DFT results

Compound	Space group	System	Theory	Computed band gap [eV]
vanadium disulfide	P4<sub>2</sub>/mnm, tetragonal	-	PBEsol+DMFT	0.00
BaCu<sub>2</sub>Ga	R-3m, rhombohedral	-	optB86b-vdW	0.00
C4H9NO4Se	Pc	-	HSE06+D3	5.17
HfTaSnTe6	P3m1	+3% uniaxial strain along [11-20]	rev-vdW-DF2	0.00
Fe5CoNi2	I4/mmm	-2% biaxial strain in the (001) plane	PBEsol+DMFT	0.00
InAlO<sub>3</sub>	R3c, rhombohedral	(0001)-plane biaxial strain: -1.5%	GW (G0W0@r2SCAN)	4.71
Mg2SnSiAs4	I-4	+1% biaxial strain in the (100) plane	DFT-HSE06	1.86
Lu4SeS3	Cmmm	on the lattice of Sc4SeS3	DFT-r2SCAN	0.00